DFT results

We ran r²SCAN on BeCd2SSe2 [#119] (remark: without LO-TO splitting) and found that its top optical phonon is 486 cm-1.